formula & space group & case & experimental value & method & remark & result \\
\hline
ZrN & Fm$\bar{3}$m & freestanding NW (wire axis ∥ [111], D = 0.62 nm), wire stoichiometry Zr$_{10}$N$_{10}$, 20 atoms in the 1D unit cell & undoped ZrN (NaCl type, Fm-3m): band gap = 0 eV (a metal, no gap) & RPBE on rescaled r²SCAN geometries & - & calculated band gap 0.10 eV \\
GaN & - & interstitial nitrogen next to scandium at the gallium position ($\mathrm{N_{i}}$–$\mathrm{Sc_{Ga}}$), Cs geometry, charge q = +2 & - & r2SCAN & - & bond length N-N (at the defect) 1.180 Å; net spin moment 1 μB \\
gas-phase abstraction Zr(N(CH$_{3}$)$_{2}$)4 + H → Zr(CH$_{3}$NCH$_{2}$)(N(CH$_{3}$)$_{2}$)3 + H$_{2}$ & - & - & - & ωB97M-V//ωB97X-D3(BJ) & this method missed its lab check on transition metals' reaction enthalpies & reaction enthalpy at 298 K -66.2 kJ/mol; Gibbs energy of reaction at 100 °C and 1 bar -73.3 kJ/mol; Gibbs energy of reaction at 200 °C and 1 bar -76.0 kJ/mol; Gibbs energy of reaction at 300 °C and 1 bar -78.9 kJ/mol; Gibbs energy of reaction at 400 °C and 1 bar -82.0 kJ/mol \\
baddeleyite (ZrO$_{2}$) & - & platinum at the zirconium position (PtZr), net magnetization 1 μB (q = -3), 0 μB (q = -4), metastable geometry for q = -3 & - & DD-r²SCAN & it has rearranged away from the named sites; one charge is never the lowest (negative U) & transition level above valence band (-3/-4) 4.03 eV; transition level below conduction band (-3/-4) 1.98 eV \\
SiH3CH3 adsorbed on Si-terminated IrSi(011) (axes b < a < c) precovered with 2.5 CH2CHCH2 per nm² & - & in-plane cell area 1.57 nm² & - & rev-vdW-DF2 & this method missed its lab check on clean surfaces; it may split as it lands & change in adsorption energy from the clean surface (positive if weaker) 0.08 eV \\
gas-phase oxidative addition of HI to the rhodium complex Rh(hfac)(CO)$_{2}$, yielding RhH(hfac)I(CO)$_{2}$ & - & hfac: hexafluoroacetylacetonate & - & ωB97X-D3(BJ) & - & reaction entropy at 298 K and 1 bar -147.4 J/(mol K); zero-point contribution to the reaction enthalpy 10.8 kJ/mol \\
wurtzite BeO with Mg on 8.33% of the cation sites & - & stress-free, one quasi-random Be44Mg4O48 cell, lowest unconstrained path found for polarization reversal in 48 formula units & - & PBEsol & not checked against measurements & switching barrier 44.8 meV per formula unit \\
ZrSiO4 & I41/amd & La on Zr's site next to a vacancy of O, charge +2, spin 1/2, about C1 symmetry, nucleus: O with 1 Si at 1.65 Å and 2 Zr at 2.12 to 2.88 Å, with the most spin & - & HSE06 & the defect's images may have set the spin's place & isotropic ¹⁷O hyperfine coupling a -55.3 MHz; axial ¹⁷O hyperfine coupling b (A∥ = a + 2b) -94.2 MHz; quadrupole coupling eQVzz/h of ¹⁷O -9.73 MHz; field-gradient asymmetry η 0.75; net spin on the atom (in its Voronoi cell) 0.581 electrons; net s spin on the atom (in its PAW sphere) 0.011 electrons \\